DFT results

TiMoRu3Ir3 (P4mm) was studied in r²SCAN, where its crystal density equals 14.89 g/cc, its mean nearest-neighbor separation equals 2.691 Å, its unit-cell parameter a equals 3.856 Å, its c-axis length equals 7.674 Å and its ⟨d⟩ from the Ir site to its 12 NNs equals 2.726 Å.